Simulation summary

rhombohedral KClF6 [R-3, No. 148]; DFT (PBEsol); bulk modulus 15 GPa
TaNbTe8 [P422]; PET-OMAD-S (machine-learned potential); bulk modulus 35 GPa
Ti3TaNb2GeSi2 [Amm2]; hybrid DFT (HSE06); bulk modulus 185 GPa
rhombohedral FrLuS2 [R-3m, No. 166]; DFT (PBEsol); bulk modulus 48 GPa
cubic CaSiO3 perovskite [Pm-3m, No. 221]; hybrid DFT (HSE06); bulk modulus 244 GPa; vs experiment: bulk modulus 246 GPa (perovskite, 298 K, extrapolated to zero pressure (unquenchable phase), K0' fixed at 4, XRD compression)
triclinic ordered Mg0.8Zn0.2S0.2Se0.8 [P1, No. 1]; PET-MAD-S 1.6 (machine-learned potential); bulk modulus 52 GPa
tetragonal ZrNiSi [P4/nmm, No. 129]; DFT (PBEsol); bulk modulus 169 GPa
monoclinic Zr4NiS8 [C2/m, No. 12]; DFT (PBEsol); bulk modulus 68 GPa
trigonal TaNbC [P3m1, No. 156]; DFT (PBEsol); bulk modulus 253 GPa
tetragonal Hf2Ni2GaBi [I-42d, No. 122]; DFT (PBEsol); bulk modulus 134 GPa
monoclinic ordered In0.5Ga0.5Bi [C2/m, No. 12]; SevenNet-0 (machine-learned potential); bulk modulus 34 GPa
tetragonal ZrTiAg [P4/nmm, No. 129]; DFT (r2SCAN); bulk modulus 114 GPa
orthorhombic PbCdSn2Se4 [Pmmm, No. 47]; DFT (r2SCAN); bulk modulus 56 GPa
BaMnIrAs2 [I-4m2]; DFT (PBEsol) (remark: not the ground state); bulk modulus 84 GPa
monoclinic K2MgZrSeS3 [Pm, No. 6]; PET-MAD-S 1.6 (machine-learned potential); bulk modulus 48 GPa
rhombohedral CaCu3Si3GeO12 [R-3, No. 148]; B3LYP; bulk modulus 249 GPa